First-principles data

Q: What does r²SCAN give for a Si dangling bond back-bonded to three Si atoms near the HfO2/Si(001) interface (0.7 Å into the Si from interface 2, the lower (001) face of Si against HfO2, total charge 0, reaction: Si-H + NH3 → Si-NH2 + H2) (remark: one path at one site in one model; an end point may not be fully relaxed; the products have a lower arrangement; not checked against measurements)?
A: The ΔE of the final state (reference: passivated site alone at q = 0 and free NH3) is -0.57 eV.

Task: estimate the RPBE result for a dangling bond of O3≡Si• type near the SiO2/Si0.75Ge0.25(001) interface (Si0.75Ge0.25 strained to Si) (3.6 Å into the amorphous SiO2 from interface 2, total charge 0, reaction: Si-H + NH3 → Si-NH2 + H2) (remark: one path at one site in one model; the products have a lower arrangement; not checked against measurements).
Answer: ΔE of the final state (reference: passivated site alone at q = 0 and free NH3) 0.36 eV